DFT results

AgTe4Tl4Y (space group #11)
functional: r2SCAN+rVV10
shear modulus: 10 GPa
Young's modulus: 28 GPa

VIr3 (space group Pm-3m)
functional: r²SCAN
shear modulus: 234 GPa
Young's modulus: 574 GPa